* TiWN (I4_1md), (1 1 0) facet, 8.9 Å thin film: r²SCAN+SOC workfunction 3.57 eV
* Ti2Al5 (I4/mmm): PBEsol DOS within ~0.4 eV of E_F 0.685 states/eV per atom